First-principles data

formula; symmetry; system; method; result
Ba₂GeMg₄Sn₃; P-4m2; neutral point defect V_{Sn} (5-fold site), 30-atom cell; r2SCAN+rVV10; density of states within about 0.4 eV of the Fermi level 0.179 states/eV per atom
Ba2Zn3HgAl2Ge2; C2; -; DFT-r2SCAN; "density 6.393 g/cm³; mean distance to the nearest neighbour 2.774 Å; lattice constant a 6.290 Å; lattice constant b 11.44 Å; lattice constant c 6.289 Å; β of the conventional cell 91.49 °"